Task: estimate the HSE06 result for substitutional La on the Hf site in o-hafnium oxide (Pca21) (charge 0, spin 1/2, about C1 symmetry, nucleus: Hf with 7 O at 2.02 to 2.25 Å, 2.1 Å from the atom with the most spin, mean of 2 alike) (remark: a lower, rearranged state exists; the electron may be partly the host's own).
Answer: net spin on the atom (in its Voronoi cell) -0.012 electrons, net s spin on the atom (in its PAW sphere) -0.001 electrons and net d spin on the atom (in its PAW sphere) -0.011 electrons

Q: What does rev-vdW-DF2//r2SCAN+rVV10 give for the reaction O-NbF4* + H2O → O-NbF3(OH)* + HF (co-reactant's ligand exchange; following O-H* + NbF5 → O-NbF4* + HF; the grafted Nb is bonded to one O and one OH of the surface) on α-cristobalite SiO2(101) slab with 4.9 single Si–OH groups per square nanometer of surface (1.63 nm² surface cell) (remark: not checked against measurements)?
A: The adsorption energy before reaction (negative if bound) is -0.90 eV, the reaction energy (from the separated reactants to the separated products) is 0.43 eV, the reaction energy (from the separated reactants to the separated products, at the best site found) is 0.18 eV, the reaction energy (from the separated reactants to the adsorbed products, before desorption) is -0.08 eV and the desorption energy of the gaseous product is 0.51 eV.